crystal  symmetry  system  theory  WF [eV]  experimental value
cubic LiScAu$_{2}$(1 1 1) slab  Fm$\bar{3}$m, #225  -  r2SCAN+rVV10  3.29  -
rock-salt tin arsenide(1 1 0) slab  -  -  DFT-PBE  4.50  -
orthorhombic CaLaCuSi$_{2}$(0 1 0) slab  Cmcm, #63  -  DFT-r2SCAN  2.55  -
orthorhombic LuPt(1 1 0) slab  Cmcm, #63  -  DFT-PBE  2.77  -
TaPt  Cmcm  (010) surface  DFT-PBE  5.14  -
orthorhombic Th$_{2}$VN$_{3}$(0 1 1) slab  Immm, #71  -  DFT-r2SCAN  2.94  -
orthorhombic NaSr$_{2}$Pd$_{2}$(0 0 1) slab  Immm, #71  -  DFT-r2SCAN  2.47  -
hexagonal LaPtPb(10$\bar{1}$0) slab  P$\bar{6}$2m, #189  -  r2SCAN+rVV10  2.98  -
orthorhombic CaYSi$_{2}$(1 1 0) slab  Pmn2$_{1}$, #31  -  DFT-r2SCAN  3.42  -
tetragonal La$_{3}$Si$_{2}$(1 1 0) slab  P4/mbm, #127  -  DFT-PBE  2.53  -
spinel MgRh2O4  Fd-3m  (211) surface  r2SCAN+rVV10  5.32  -
trigonal IrPtSi$_{3}$(0001) slab  P$\bar{3}$m1, #164  -  DFT-r2SCAN  4.20  -
tetragonal SrPd$_{2}$Si$_{2}$(1 0 3) slab  I4/mmm, #139  -  r2SCAN+rVV10  3.56  -
cubic lanthanum monosulfide (LaS)  Pm$\bar{3}$m, #221  (1 0 0) face  DFT-r2SCAN  2.95  LaS (phase not stated): work function 3.73 eV (1500 K, thermionic emission)
orthorhombic Li$_{2}$La$_{2}$Ge$_{3}$(0 2 1) slab  Cmcm, #63  -  DFT-PBE  3.03  -
orthorhombic Lu$_{3}$In$_{5}$(1 1 1) slab  Cmcm, #63  -  DFT-PBE  4.00  -
tetragonal RaNiSi(0 0 1) slab  P4/nmm, #129  NM calculation  DFT-r2SCAN  2.51  -
hexagonal Cu$_{2}$Sn(0001) slab  P6$_{3}$/mmc, #194  -  r2SCAN+rVV10  4.33  -
C15 CeOs$_{2}$(1 1 1) slab  -  -  DFT-PBE  2.74  -
tetragonal ZrGa$_{2}$(1 1 2) slab  I4$_{1}$/amd, #141  -  DFT-r2SCAN  4.12  -
orthorhombic LiBa$_{2}$LuSi$_{2}$(1 0 0) slab  Pccm, #49  -  r2SCAN+rVV10  1.89  -
orthorhombic Mg$_{2}$TiTa$_{3}$O$_{12}$(1 0 0) slab  Cmm2, #35  -  DFT-r2SCAN  7.95  -
tetragonal BaLa$_{2}$In$_{3}$(0 0 1) slab  P4/mmm, #123  -  DFT-PBE  1.87  -
hexagonal Lu$_{5}$Ir$_{3}$(0001) slab  P6$_{3}$/mcm, #193  alternative slab cut  DFT-r2SCAN  3.11  -
tetragonal ZrPS(0 0 1) slab  P4/nmm, #129  -  r2SCAN+rVV10  4.58  -
cubic thorium monotelluride (ThTe)  Pm$\bar{3}$m, #221  (1 1 0) face  DFT-PBE  2.72  -
alpha-VIr  Cmmm  (021) surface  r2SCAN+rVV10  5.02  -
Mg2CoNi2Si  C2/m  (110) surface  DFT-r2SCAN  3.41  -
Ba-Th-Au compound BaTh2Au2  I4/mmm  (105)-oriented surface  DFT-r2SCAN  2.89  -
Zr2AsS2  R-3m  (0001) surface  r2SCAN+rVV10  5.33  -
orthorhombic La$_{2}$Ru$_{2}$Al(0 0 1) slab  Immm, #71  -  DFT-r2SCAN  2.28  -
orthorhombic Y$_{2}$Ru$_{2}$Al(1 1 2) slab  Immm, #71  -  DFT-r2SCAN  3.71  -